Calculated properties

Ti4InN3 (R-3m, #166) was studied in r2SCAN meta-GGA, where its density equals 6.11 g/cm³, its energy above competing phases equals 25 meV/atom, its cohesive energy equals 6.00 eV/atom and its states at Fermi level equals 0.37 per eV per atom.
Within r2SCAN meta-GGA, L12 Al3Li is found to have a density of 2.28 g/cm³, a cohesive energy of 3.17 eV/atom and a states at Fermi level of 0.302 per eV per atom.
Nb2CSb (P63/mmc, #194) was studied in DFT-LDA, where its density equals 8.70 g/cm³ and its states at Fermi level equals 0.55 per eV per atom.
Within r²SCAN+rVV10, TlBiS2 (R-3m) is found to have a density of 7.41 g/cm³, an energy above competing phases of -23 meV/atom and a cohesive energy of 3.26 eV/atom.
NbVO2Br4 (C2) was studied in r²SCAN+rVV10, where its density equals 4.59 g/cm³, its energy above competing phases equals 94 meV/atom and its cohesive energy equals 4.59 eV/atom.
Within r²SCAN+rVV10, ordered NaMg0.5Hg0.5Sn (P4/mmm, #123) is found to have a density of 5.83 g/cm³, an energy above competing phases of 60 meV/atom, a cohesive energy of 2.17 eV/atom and a states at Fermi level of 0.33 per eV per atom.
Within r²SCAN+rVV10, distorted perovskite HfCaS3 is found to have a density of 4.91 g/cm³, an energy above competing phases of 29 meV/atom and a cohesive energy of 5.68 eV/atom.
BaAgInBi (Cmcm) was studied in r2SCAN meta-GGA, where its density equals 7.51 g/cm³, its energy above competing phases equals 97 meV/atom, its cohesive energy equals 2.92 eV/atom and its states at Fermi level equals 0.55 per eV per atom.